Within revPBE, a (010)-oriented surface of PtGe<sub>2</sub> in Pnnm, No. 58 (6.2 Å thick film) is found to have a DOS within ~0.2 eV of E<sub>F</sub> of 0.494 states/eV per atom.
Within PET-MAD-S 1.6 (machine-learned potential), In2Al2Ga4As5N3 in Pm is found to have a longitudinal sound velocity v<sub>l</sub> (polycrystalline) of 5.248 km/s, an isotropic aggregate V<sub>S</sub> of 2.922 km/s and a Θ<sub>D</sub> (elastic) of 364.0 K.
A (11-20)-oriented surface of Ca<sub>2</sub>NH in P-3m1, No. 164 (5.3 Å thick film) was studied in MACE-MPA-0 (machine-learned potential), where its surface energy γ equals 1.04 J/m2.
Within DFT (PBE), Pb on the Ga site in GaAuLi<sub>2</sub> in F-43m, No. 216 (25% Pb doping) is found to have a DOS within ~0.4 eV of E<sub>F</sub> of 0.273 states/eV per atom.
Hg6Si2O7 in C2/m was studied in DFT (PBE), where its calculated width of the largest electronic gap close to E<sub>F</sub> equals 1.381 eV and its calculated electronic gap between occupied and empty levels equals 1.381 eV.
In2AlGaAs2Sb2 in Pm was studied in DFT (PBE), where its volumetric mass density equals 5.006 g/cm3, its average nearest-neighbor distance equals 2.586 Å, its average distance from Ga to its 4 nearest neighbors equals 2.640 Å and its average distance from Al to its 4 nearest neighbors equals 2.639 Å.
Within PBE+D3(BJ), Sb substituting for Mo in MoSTe in P63mc (1 in 8) is found to have a unit-cell edge length a of 3.355 Å, a lattice parameter c of 12.87 Å, a doped-site bond distance d<sub>avg</sub>, averaged over the 6 nearest neighbours of 2.815 Å and a volume change per atom of 3.513 %.
Within DFT-LDA, the (111) surface of Co in Fm-3m (18.3 Å film) is found to have a net spin moment of 1.62 Bohr magnetons per atom.
A (110)-oriented surface of CuIrBeLi in F-43m, No. 216 (9.8 Å thick film) was studied in LDA (VWN), where its DOS within ~0.2 eV of E<sub>F</sub> equals 0.337 states/eV per atom.
A neutral H interstitial in CaI2 in Pnnm (24-atom cell) was studied in DFT (r2SCAN), where its maximum displacement of a host atom from its unrelaxed position equals 0.405 Å.
A (10-10)-oriented surface of wurtzite MgO (8.6 Å thick film) was studied in MS2, where its ionisation energy equals 5.50 eV. Experiment gives MgO (Fm-3m) an ionisation energy of 9.1 eV (UPS).
Sb on the Te site (next to 3 Cd and 1 Zn) in ZnCdSeTe in P3m1, No. 156 (25% Sb doping) was studied in DFT (PBE), where its unit-cell edge length a equals 4.317 Å, its lattice parameter c equals 14.62 Å, its doped-site bond distance d<sub>avg</sub>, averaged over the 4 nearest neighbours equals 2.807 Å and its volume change per atom equals -0.743 %.
Se on the N site in w-BN (1 out of 18) was studied in DFT (r2SCAN), where its unit-cell edge length a equals 2.595 Å, its lattice parameter c equals 4.304 Å, its doped-site bond distance d<sub>avg</sub>, averaged over the 4 nearest neighbours equals 1.876 Å and its volume change per atom equals 6.117 %.
A (010)-oriented surface of In<sub>3</sub>PAsSb in Imm2, No. 44 (8.9 Å thick film) was studied in DFT (r2SCAN), where its average nearest-neighbor distance equals 2.621 Å, its vertical distance between the film's topmost and bottommost nuclei equals 7.230 Å and its shortest interatomic distance equals 2.530 Å.
A (010)-oriented surface of Sn<sub>3</sub>PbO<sub>8</sub> in Cmmm, No. 65 (10.3 Å thick film) was studied in SevenNet-0 (machine-learned potential), where its surface energy γ equals 0.78 J/m2.
Within DFT-LDA, a (100)-oriented surface of SnPdAg<sub>2</sub> in Pmmn, No. 59 (9.2 Å thick film) is found to have a calculated VBM–CBM gap of 0.00 eV.
A sheet of Bi2InSbTe6 in Pm (2 layers) was studied in r2SCAN+D3(BJ) (remark: doubtful), where its ionisation energy equals 5.45 eV.
Within PBE0+D3(BJ)-ATM, a slab model of the (110) surface of CsCl (~14 Å thick, outermost Cl replaced by I) is found to have an electron affinity of 0.95 eV.
Within DFT (r2SCAN), a (11-20)-oriented surface of Al<sub>3</sub>PAs<sub>2</sub> in P3m1, No. 156 (8.0 Å thick film) is found to have an electron affinity of 4.17 eV.
Al on the Ge site (site 2 of 2) in Ge<sub>3</sub>SiO<sub>8</sub> in C2, No. 5 (1 out of 6) was studied in DFT (r2SCAN), where its net spin magnetization integrated over the cell equals 1 μ_B and its max. atomic spin moment m<sub>s</sub> equals 0.178 μ_B.
Within DFT (PBE), the (0001) surface of alpha-quartz SiO2 in P3221 (5.5 Å film) is found to have a surface energy γ of 2.16 J/m2. Measurements on SiO2 (quartz, P3121) find a mean surface energy of 0.78 J/m² (powder).
Within DFT (r2SCAN), a sheet of NbMoSe4 in Pmmn (1 layer) (remark: doubtful: it includes the strain energy of another functional's geometry) is found to have an E<sub>f</sub> of -0.83 eV/atom.
Within DFT (PBEsol), a (110)-oriented surface of InAu in P4/mmm, No. 123 (7.8 Å thick film) (remark: doubtful) is found to have a DOS within ~0.2 eV of E<sub>F</sub> of 0.312 states/eV per atom.
A sheet of As2Se3 in C2/m (4 layers) was studied in SCAN, where its calculated VBM–CBM gap equals 0.78 eV. In the lab, bulk As2Se3 (amorphous) shows an optical gap of 1.76 eV (Tauc plot).